interstitial O near the interface of Al2O3 on cation-terminated In0.5Ga0.5As(001), 6.0 Å into the In0.5Ga0.5As from interface 2, the lower cation-terminated (001) face of In0.5Ga0.5As against Al2O3, bonded to 1 As + 1 Ga + 1 In at charge +2, bonded to 2 Ga + 2 In at charge -2 by HISS (remark: one site in one model; its depth differs with its charge; the same calculation in HSE06 missed its lab check) -> +2/0 trap level above the In0.5Ga0.5As valence band edge 0.17 eV
t-ZrO2 (P42/nmc) with 1.56% C on the anion sites and 1.56% compensating O vacancies (per O site), Zr32CO62 supercell, cell shape and volume relaxed to zero stress by r2SCAN+rVV10 -> mass density 6.065 g cm⁻³, effective polar-mode frequency 221 cm-1
H-Si(111) with one Si-H bond on each topmost Si atom, recoil ejection of H from the surface, kicked atom H, the highest in the slab, with 1 H-Si bond to the surface, launched at 25° to the outward surface normal, azimuth random among open directions, cell area 1.15 nm², 0 K by HSE06 on r2SCAN geometries (remark: the same calculation in r2SCAN missed its lab check on differences between elements' cohesive energies) -> energy to remove a neutral H atom to infinity without relaxation 3.50 eV
pristine (110) surface of rutile TiO2, ordered monolayer of the sulfonic acid C8H18O3S (R-SO3H → RSO3* + H*, R = octyl, H* on a surface anion), molecular coverage 3.49 nm⁻², 2 per periodic cell by rev-vdW-DF2 (remark: this kind of calculation missed its lab check; sensitive to the slab's thickness) -> height of the monolayer's topmost atom above that of the uncoated surface, excluding hydrogen atoms 8.6 angstrom
β-Si3N4(0001) (NH2: 6.0 nm⁻², NH: 6.0 nm⁻²), band of the symmetric B-H stretch of BH2 bonded to B and N (2 modes per cell) at the reacting site after the step N-H* + B2H6 → N-B2H5* + H2, 1.5 nm² surface cell by DFT (PBEsol) (remark: such values missed their lab check in r2SCAN+rVV10; the product may have lower forms) -> intensity-weighted band center in the harmonic approximation 2456 cm-1
baddeleyite-type hafnium oxide, substitutional tungsten on the hafnium site neighboring substitutional silicon on the hafnium site (W_Hf–Si_Hf), total spin moment of 1 μB in the -1 charge state and 2 μB in the -2 charge state, with a metastable structure in the -1 charge state by HSE06 hybrid DFT (remark: may be a broken-symmetry spin state; such energies were too low in their lab check) -> vertical photoionization energy for electron emission from charge state -2 2.24 eV
an O vacancy with added F near the interface of monoclinic HfO2(001) on amorphous SiO2, 0.5 Å into the monoclinic HfO2 from interface 2 by HSE06 hybrid DFT (remark: one site in one model; includes a wider rearrangement of the stack; not checked against measurements) -> binding energy (positive if bound) relative to interstitial F 4.7 Å into the amorphous SiO2 (Fermi level at the VBM of monoclinic HfO2) 3.75 eV, binding energy (positive if bound) relative to interstitial F 4.7 Å into the amorphous SiO2 (Fermi level at mid-gap of monoclinic HfO2) 3.75 eV, binding energy (positive if bound) relative to interstitial F 4.7 Å into the amorphous SiO2 (Fermi level at the CBM of monoclinic HfO2) 2.24 eV
AlH(CH3)2 adsorbed on Al/Ni-terminated NiAl(110) precovered with 1.2 iPr-amd per nm², 1.64 nm² cell, iPr-amd: N,N'-diisopropylacetamidinate by RPBE//rev-vdW-DF2 (remark: the same calculation in rev-vdW-DF2 missed its lab check on clean surfaces; the clean surface's cell may differ in width) -> change in adsorption energy relative to the clean surface (positive = weaker binding) 0.45 eV
system of one Si atom and a single unsupported 1H-WS2 sheet without defects, at the transition state for permeation by HSE06-D3(BJ) on r2SCAN+rVV10 geometries (remark: bonds of the sheet break open) -> calculated HOMO–LUMO gap at the Γ point in a periodic sheet of 81 atoms 1.02 eV
Mo(C6H6)2 on CO-precovered Mo(321) (6.6 CO/nm²), supercell area of 1.67 nm² by rev-vdW-DF2 (remark: a bond is so stretched that an adsorbate may be little more than its pieces) -> minimum Mo-Mo bond length between adsorbate and surface 2.53 angstrom, shortest C–Mo bond length between adsorbate and surface 2.17 angstrom, d_max(C-C) within the adsorbate 1.52 angstrom, longest Mo–C bond in the adsorbed species 2.52 angstrom
H3O⁺-assisted cleavage of the Ga–N bond by HF in water for the Ga(OH)F(H2O)-NHGa(OH)2(H2O) cluster model of GaN, via initial addition of the incoming ligand to the metal, 1 M etchant as a preformed complex, 3 added explicit waters by LC-ωPBE-D3(BJ)/SMD//B3LYP-D4 (remark: this method missed its lab check; in ωB97M-V/SMD it lies below a neighboring minimum, so is no barrier from that side; includes the metal's uptake of water; the metal may hold too few waters; forms with a further bridge, which can be much lower, were left out) -> free energy of the Ga–F bond-forming transition state TS1 relative to the isolated reactants at 25 °C -29.2 kJ/mol
reaction Ti(N(CH3)2)2Cl2* + SiCl3* → Ti(N(CH3)2)2Cl* + SiCl4* on Si/Ti-terminated C54-TiSi2(131) (axes a < b < c) by RPBE//rev-vdW-DF2 (remark: close to its periodic image, so may depend on the cell's size; only an estimate, as no saddle converged; further bonds break past the saddle) -> transition-state energy relative to the separately adsorbed reactants 1.23 eV
C2H4(ads) → CH2CH(ads) + H(ads) on Al-terminated Ni2Al3(10-11) by RPBE//rev-vdW-DF2 -> intrinsic activation energy of the surface step, from the adsorbed reactant 1.43 eV, apparent activation energy relative to the gas-phase reactant 0.26 eV
β-Ga2O3 (C2/m) with 8.33% Ta occupancy of the Ga sublattice (N_Ta = 3.2×10²¹ cm⁻³), neutral dopant in a periodic supercell, site coordinated by 6 O, undoped r2SCAN lattice parameters, C_s site symmetry, without SOC by LAK on r2SCAN geometries (remark: not checked against measurements; one dopant per cell can't show mixed charge states; dopant states pin the Fermi level, so the carrier count is an estimate) -> free electrons per dopant 0.62
initially clean Al(100) with 0.8 Cl atoms added per nm², recoil ejection of Cl from the surface, Cl knocked outward at 0° to the surface normal, no atom higher, 2 Cl-Al bonds to the substrate, 1.27 nm² supercell at 0 K by r2SCAN molecular dynamics (remark: not checked against measurements) -> estimated outward kinetic energy of the ejected Cl atom after a recoil of 5.101 eV 1.40 eV
α-cristobalite SiO2(101) surface with 4.9 single silanol groups per nm², Ge atom (in C6H18Cl2GeSbSi2; bonded to 2 Cl and Sb, and to O of the surface) of the adsorbed product of the step O-GeCl3* + Sb(SiMe3)3 → O-GeCl2(Sb(SiMe3)2)* + SiMe3Cl (earlier: GeCl4 binds at O-H and loses Cl as HCl), coverage = 0.61/nm2 by PBEsol ΔSCF on r2SCAN+rVV10 geometries (remark: its lab check passed, but had no case like this; a 3p hole stands in for the 3d one; the product may have lower forms; less sure, as electrons probably drifted into a level that the hole pulls down) -> BE(Ge 3d5/2) relative to E_vac of the surface prior to adsorption (single-line experimental calibration) 37.30 eV
bare Co(0001), ordered monolayer of the alcohol C18H38O (R-OH → RO* + ½ H2, R = octadecyl), 4.76 molecules per nm², 1 per cell by optB88-vdW on rev-vdW-DF2 geometries (remark: not checked against measurements; noisy by about 0.05 eV) -> substrate workfunction (WF) before SAM deposition 5.25 eV
substrate-free Hf0.5Zr0.5O2 film with a thickness of 8 cation layers, cut parallel to the (101) plane of the polar Pca21 crystal, polar axis along c, alternating Hf/Zr layers, 1 extra O per 37 Å² on each face, bound as peroxide by r2SCAN+rVV10 (remark: not checked against measurements; it may have no barrier to the lower form; only metastable) -> ECoN in cation layer 7 (numbered from the positive face of the polarization) 6.0, ECoN in cation layer 8 (numbered from the positive face of the polarization) 5.8
one-electron reductive loss of H2O from aqueous [CrF3(H2O)3] giving [CrF3(H2O)2]⁻ by LC-ωPBE-D3(BJ)/SMD//B3LYP-D4 with no outer waters and a literature proton hydration energy (remark: the same calculation in ωB97M-V/SMD missed its lab check; the method's mean absolute error on like measurements is 0.44 V; a structure keeps a stray imaginary mode) -> E° vs SHE -0.71 V
5-atom Al cluster on θ-TaN(0001) terminated by one monolayer of NH in the next N positions by DFT (PBEsol) (remark: an idealized termination; the same calculation in r2SCAN+rVV10 missed its lab check; reactions weren't searched for, so a lower one may exist) -> energy of the surface-bond-breaking configuration relative to the lowest-energy intact configuration -1.78 eV
TiSi2O6 in the amorphous state, one CO2 molecule, at one cell's bottleneck, in a ring of 1 Ti, 7 Si and 8 O atoms, centred 1.98 Å from the nearest atom of the undisturbed glass, closest contact C to O 2.42 Å by rev-vdW-DF2 on r2SCAN+rVV10 geometries (remark: not checked against measurements; a learned potential made the glass; for the intact gas, which may also react with the glass) -> E_a for permeation (highest transition state on the easiest route through the glass vs. the free gas) 1.24 eV, E_TS − E_min for diffusion (TS: highest point of the easiest path through the glass, min: lowest-energy site) 1.57 eV
gaseous Mn(NH2)(CO)3, name: amidotricarbonylmanganese by G0W0@ωB97X-D3(BJ)//ωB97X-D3(BJ) (remark: not checked against measurements) -> binding energy of occupied level 1, counted from the highest, with levels of like energy grouped 8.3 eV, binding energy of occupied level 2, counted from the highest, with levels of like energy grouped 8.7 eV, binding energy of occupied level 3, counted from the highest, with levels of like energy grouped 8.7 eV, binding energy of occupied level 4, counted from the highest, with levels of like energy grouped 9.7 eV, binding energy of occupied level 5, counted from the highest, with levels of like energy grouped 13.1 eV, binding energy of occupied level 6, counted from the highest, with levels of like energy grouped 14.6 eV
zinc blende GaN with Be on 8.33% of the cation sites and Zr on 8.33% of the cation sites, stress-free, one quasi-random Ga40Be4Zr4N48 cell by DFT (PBEsol) (remark: the same calculation in HSE06 missed its lab check) -> calculated E_gap (counting any defect levels) 1.94 eV
InN (10-10) surface, otherwise clean, reaction H2(g) + Cl* → H* + HCl(g) (exchange with a surface group; the molecule's H atom bonds to the surface group's Cl atom, and the rest of the molecule stays on the surface) at a surface In atom, next to an H-covered N atom, in-plane cell area 1.61 nm² by transition-state theory on HSE06-D3(BJ)//r2SCAN+rVV10 (remark: not checked against measurements; the products lie above the transition state; the saddle may be that of another motion) -> log10 of the rate in s⁻¹ per unoccupied site for gas-phase reactant at 1 Torr crossing the barrier at 400 °C -3.8, log10 of the rate in s⁻¹ per unoccupied site for gas-phase reactant at 1 Torr crossing the barrier at 550 °C -2.4, log10 of the rate in s⁻¹ per unoccupied site for gas-phase reactant at 1 Torr crossing the barrier at 700 °C -1.4